crystal; case; theory; remark; result
2×1-reconstructed (100) face of silicon with one hydrogen atom chemisorbed on every dimer atom; "band of the antisymmetric Ru-C stretch of CH bonded to two C and Ru (mixed with the skeletal bend at CH bonded to two C and Ru; one mode per cell) at the reacting site after the step Si-H* + RuCp2 → Si-Ru(C5H5)* + CpH, 1.2 nm² cell"; rev-vdW-DF2; "not checked against measurements; the product may have lower forms"; infrared intensity (per cell, field normal to the surface) 1.4 km/mol
(101)-oriented alpha-cristobalite SiO2 with 4.9 Q3 Si-OH surface sites per nm²; "band of the symmetric C-H stretch of CH2 bonded to two C (mixed with the symmetric C-H stretch of CH3 bonded to C; one mode per cell) at the reacting site after the step O-H* + Si(nPr)Cl3 → O-Si(nPr)Cl2* + HCl, 1.6 nm² cell"; PBEsol; "not checked against measurements; the product may have lower forms; rough, from few k-points"; infrared intensity (per cell, summed over both in-plane directions) 12 km/mol